Calculated properties

Sc$_{3}$Zr$_{2}$S$_{8}$ (C2/m, no. 12)
functional: DFT (r2SCAN)
formation energy: -1.96 eV atom⁻¹

Mn$_{3}$W(PO$_{4}$)$_{6}$ (R3, no. 146)
functional: r²SCAN+U
formation energy: -2.23 eV atom⁻¹

C14H18CdO12S2 (P-1)
functional: r²SCAN+rVV10
formation energy: -0.62 eV atom⁻¹

Cs$_{2}$LiSmBr$_{6}$ (Fm-3m, no. 225)
functional: r²SCAN+rVV10
formation energy: -2.09 eV atom⁻¹